With r2SCAN + T-matrix and Boltzmann transport, we obtain for an Al_Zr center in monoclinic zirconium oxide (defect charge -1, concentration 1e20 cm⁻³, carrier-phonon scattering not included) (remark: this method missed its lab check on dopants that give free carriers; the host's anharmonic force constants fit less well than usual) a mean rate of pure mass-difference scattering of phonons by defects at 1.5 THz of 0.23 ns⁻¹, a mean rate of pure mass-difference scattering of phonons by defects at 2 THz of 0.70 ns⁻¹, a mean rate of pure mass-difference scattering of phonons by defects at 3 THz of 3.9 ns⁻¹, a mean rate of pure mass-difference scattering of phonons by defects at 4 THz of 12 ns⁻¹, a mean rate of pure mass-difference scattering of phonons by defects at 6 THz of 53 ns⁻¹ and a mean rate of pure mass-difference scattering of phonons by defects at 8 THz of 51 ns⁻¹.
Calculations on Ge on Ga's site in ZnInGaO4 (space group R3m) (ordered model, charge +1, no free-carrier scattering, 1e20 defects/cm³) with HSE06 (partly with r2SCAN force constants) + T-matrix and Boltzmann transport (remark: the same calculation in r2SCAN missed its lab check on dopants that give free carriers; the real, disordered material conducts heat much less well) yield a mean rate of pure mass-difference scattering of phonons by defects at 0.5 THz of 9.2e-06 ns⁻¹, a mean rate of pure mass-difference scattering of phonons by defects at 1 THz of 0.00015 ns⁻¹, a mean rate of pure mass-difference scattering of phonons by defects at 1.5 THz of 0.00077 ns⁻¹, a mean rate of pure mass-difference scattering of phonons by defects at 2 THz of 0.0024 ns⁻¹, a mean rate of pure mass-difference scattering of phonons by defects at 3 THz of 0.0041 ns⁻¹ and a mean rate of pure mass-difference scattering of phonons by defects at 4 THz of 0.038 ns⁻¹.
With HSE06 (partly with r2SCAN force constants) + T-matrix and Boltzmann transport, we obtain for B on In's site in zinc-blende InAs (space group F-43m) (neutral, 1e20 defects/cm³) (remark: the same calculation in r2SCAN missed its lab check) a mean rate of pure mass-difference scattering of phonons by defects at 0.5 THz of 0.043 ns⁻¹, a mean rate of pure mass-difference scattering of phonons by defects at 1 THz of 0.82 ns⁻¹, a mean rate of pure mass-difference scattering of phonons by defects at 1.5 THz of 7.0 ns⁻¹ and a mean rate of pure mass-difference scattering of phonons by defects at 2 THz of 44 ns⁻¹.
Calculations on a W_Al center in zinc blende aluminium arsenide (space group F-43m) (charge state +1, 2 unpaired electrons, free-carrier scattering neglected, defect concentration 1 × 10²⁰ cm⁻³) with HSE06 (partly with r2SCAN force constants) + T-matrix and Boltzmann transport (remark: the same calculation in r2SCAN missed its lab check on dopants that give free carriers; leaves out scattering by the defect's spin or reorientation) yield a mean rate of pure mass-difference scattering of phonons by defects at 0.5 THz of 0.076 ns⁻¹, a mean rate of pure mass-difference scattering of phonons by defects at 1 THz of 2.0 ns⁻¹, a mean rate of pure mass-difference scattering of phonons by defects at 1.5 THz of 30 ns⁻¹, a mean rate of pure mass-difference scattering of phonons by defects at 2 THz of 200 ns⁻¹, a mean rate of pure mass-difference scattering of phonons by defects at 3 THz of 45 ns⁻¹ and a mean rate of pure mass-difference scattering of phonons by defects at 4 THz of 42 ns⁻¹.
With HSE06 (partly with r2SCAN force constants) + T-matrix and Boltzmann transport, we obtain for a Nb_Si center in zinc blende carborundum (defect charge +1, concentration 1e20 cm⁻³, carrier-phonon scattering not included) (remark: the same calculation in r2SCAN missed its lab check on dopants that give free carriers; from a small supercell, whose images affect the defect strongly) a mean rate of pure mass-difference scattering of phonons by defects at 2 THz of 0.42 ns⁻¹, a mean rate of pure mass-difference scattering of phonons by defects at 3 THz of 3.0 ns⁻¹, a mean rate of pure mass-difference scattering of phonons by defects at 4 THz of 16 ns⁻¹, a mean rate of pure mass-difference scattering of phonons by defects at 6 THz of 300 ns⁻¹, a mean rate of pure mass-difference scattering of phonons by defects at 8 THz of 99 ns⁻¹ and a mean rate of pure mass-difference scattering of phonons by defects at 12 THz of 56 ns⁻¹.
Calculations on Co on C's site in C (space group Fd-3m) (charge +1, no free-carrier scattering, 1e20 defects/cm³) with HSE06 (partly with r2SCAN force constants) + T-matrix and Boltzmann transport (remark: the same calculation in r2SCAN missed its lab check on dopants that give free carriers; from a small supercell, whose images affect the defect strongly) yield a mean rate of pure mass-difference scattering of phonons by defects at 4 THz of 0.78 ns⁻¹, a mean rate of pure mass-difference scattering of phonons by defects at 6 THz of 5.9 ns⁻¹, a mean rate of pure mass-difference scattering of phonons by defects at 8 THz of 38 ns⁻¹, a mean rate of pure mass-difference scattering of phonons by defects at 12 THz of 370 ns⁻¹, a mean rate of pure mass-difference scattering of phonons by defects at 16 THz of 91 ns⁻¹ and a mean rate of pure mass-difference scattering of phonons by defects at 24 THz of 74 ns⁻¹.
Calculations on an Y_Ga center in zinc blende gallium monophosphide (space group F-43m) (neutral, defect concentration 1 × 10²⁰ cm⁻³) with HSE06 (partly with r2SCAN force constants) + T-matrix and Boltzmann transport (remark: the same calculation in r2SCAN missed its lab check; from a small supercell, whose images affect the defect strongly) yield a mean rate of pure mass-difference scattering of phonons by defects at 0.5 THz of 0.00068 ns⁻¹, a mean rate of pure mass-difference scattering of phonons by defects at 1 THz of 0.013 ns⁻¹, a mean rate of pure mass-difference scattering of phonons by defects at 1.5 THz of 0.087 ns⁻¹, a mean rate of pure mass-difference scattering of phonons by defects at 2 THz of 0.47 ns⁻¹ and a mean rate of pure mass-difference scattering of phonons by defects at 3 THz of 7.6 ns⁻¹.
Calculations on a Sb_Zn center in wurtzite zinc monoxide (space group P6_3mc) (defect charge +3, concentration 1e20 cm⁻³, carrier-phonon scattering not included) with PBEsol (partly with r2SCAN force constants) + T-matrix and Boltzmann transport (remark: the same calculation in r2SCAN missed its lab check on dopants that give free carriers; the change in the bonds probably reaches beyond the atoms calculated; the longest shear waves are probably too slow) yield a mean rate of pure mass-difference scattering of phonons by defects at 0.5 THz of 0.0098 ns⁻¹ and a mean rate of pure mass-difference scattering of phonons by defects at 1 THz of 0.17 ns⁻¹.
Calculations on a Cr_In center in bixbyite indium sesquioxide (space group Ia-3) (C2-symmetric In site, charge +1, 2 unpaired electrons, no free-carrier scattering, 1e20 defects/cm³) with HSE06 (partly with r2SCAN force constants) + T-matrix and Boltzmann transport (remark: the same calculation in r2SCAN missed its lab check on dopants that give free carriers; leaves out scattering by the defect's spin or reorientation) yield a mean rate of pure mass-difference scattering of phonons by defects at 0.5 THz of 0.0043 ns⁻¹, a mean rate of pure mass-difference scattering of phonons by defects at 1 THz of 0.066 ns⁻¹, a mean rate of pure mass-difference scattering of phonons by defects at 1.5 THz of 0.33 ns⁻¹, a mean rate of pure mass-difference scattering of phonons by defects at 2 THz of 1.0 ns⁻¹, a mean rate of pure mass-difference scattering of phonons by defects at 3 THz of 5.8 ns⁻¹ and a mean rate of pure mass-difference scattering of phonons by defects at 4 THz of 23 ns⁻¹.
Calculations on a Zr_Ga center in monoclinic gallia (q = +1 defects on Ga(oct) sites at 1E20/cm³, excl. free-carrier scattering) with r2SCAN + T-matrix and Boltzmann transport (remark: this method missed its lab check on dopants that give free carriers; the longest shear waves are probably too slow) yield a mean rate of pure mass-difference scattering of phonons by defects at 1 THz of 0.0079 ns⁻¹.
With r2SCAN + T-matrix and Boltzmann transport, we obtain for an As_N center in w-aluminium nitride (neutral, defect concentration 1 × 10²⁰ cm⁻³) (remark: this method missed its lab check) a mean rate of pure mass-difference scattering of phonons by defects at 2 THz of 0.69 ns⁻¹, a mean rate of pure mass-difference scattering of phonons by defects at 3 THz of 4.6 ns⁻¹, a mean rate of pure mass-difference scattering of phonons by defects at 4 THz of 24 ns⁻¹, a mean rate of pure mass-difference scattering of phonons by defects at 6 THz of 190 ns⁻¹, a mean rate of pure mass-difference scattering of phonons by defects at 8 THz of 60 ns⁻¹ and a mean rate of pure mass-difference scattering of phonons by defects at 12 THz of 84 ns⁻¹.
With HSE06 (partly with r2SCAN force constants) + T-matrix and Boltzmann transport, we obtain for Mn on Si's site in β-Si3N4 (space group P63/m) (charge -2, 5 unpaired electrons, no free-carrier scattering, 1e20 defects/cm³) (remark: the same calculation in r2SCAN missed its lab check on dopants that give free carriers; leaves out scattering by the defect's spin or reorientation; this method makes the pure crystal's conductivity far too high) a mean rate of pure mass-difference scattering of phonons by defects at 2 THz of 0.13 ns⁻¹, a mean rate of pure mass-difference scattering of phonons by defects at 3 THz of 0.96 ns⁻¹, a mean rate of pure mass-difference scattering of phonons by defects at 4 THz of 2.7 ns⁻¹, a mean rate of pure mass-difference scattering of phonons by defects at 6 THz of 26 ns⁻¹, a mean rate of pure mass-difference scattering of phonons by defects at 8 THz of 43 ns⁻¹ and a mean rate of pure mass-difference scattering of phonons by defects at 12 THz of 33 ns⁻¹.